Al4Co2CuRu [I4/mmm, #139] by DFT-HSE06 => bulk modulus B 187 GPa
PdMo8 [I4/mmm, #139] by EAM (force field) => bulk modulus B 239 GPa
CrCo5Cu2 [I4/mmm] by DFT-PBEsol (remark: doubtful) => bulk modulus B 208 GPa
CoIn4Ni8 [C2/m] by MACE-MPA-0 (machine-learned potential) => bulk modulus B 136 GPa
NiFe3 [R-3m, #166] by DFT-PBEsol => bulk modulus B 189 GPa
CdTe (cadmium telluride) [P6_422, #181] by SevenNet-l3i5 (machine-learned potential) => bulk modulus B 41 GPa; vs experiment: CdTe (zincblende, F-43m): bulk modulus 42 GPa
Al5Ni2Ta [I4/mmm, #139] by MACE-MPA-0 (machine-learned potential) => bulk modulus B 150 GPa
Ni5Cd [Cmmm, #65] by SevenNet-0 (machine-learned potential) => bulk modulus B 148 GPa
Ca2Si3O8 [C2/m, #12] by SevenNet-l3i5 (machine-learned potential) => bulk modulus B 143 GPa
Mg5TeSe4 [Immm, #71] by vdW-DF-cx => bulk modulus B 56 GPa
ZnCd4Se3STe [C2, #5], C2 ordering, 50% unlike pairs by SevenNet-l3i5 (machine-learned potential) => bulk modulus B 46 GPa
PtV8 [I4/mmm, #139] by DFT-PBEsol => bulk modulus B 216 GPa
Rh3Cu2Ag2 [Amm2] by PET-OMat-S (machine-learned potential) => bulk modulus B 150 GPa
V4Re3 [I4/mmm] by PET-OMAD-S (machine-learned potential) => bulk modulus B 256 GPa
InTi3O [Cmcm, #63] by MACE-MPA-0 (machine-learned potential) => bulk modulus B 128 GPa
FeTl2BiO6 [R3, #146] by MACE-MPA-0 (machine-learned potential) (remark: not the ground state) => bulk modulus B 112 GPa
Ni3W [P6_3/mmc, #194] by DFT-PBEsol => bulk modulus B 266 GPa
LiRbCsSb [P2_1/m, #11] by AM05 => bulk modulus B 13 GPa
GaAl3Ge4Se4 [R-3m, #166] by rVV10 => bulk modulus B 36 GPa
Sc3GaN3As [P3m1, #156] by PET-MAD-S 1.6 (machine-learned potential) => bulk modulus B 109 GPa
Al5InPAs5 [Pmm2, #25] by SevenNet-l3i5+D3(BJ) (machine-learned potential) => bulk modulus B 70 GPa
CuMg2 [Fm-3m, #225] by DFT-r2SCAN => bulk modulus B 49 GPa
Ga3Co4Ti [Pmmm, #47] by MACE-MPA-0 (machine-learned potential) => bulk modulus B 177 GPa
Co4RuIrSc2C2 [I4/mmm, #139] by PET-OMat-S (machine-learned potential) => bulk modulus B 209 GPa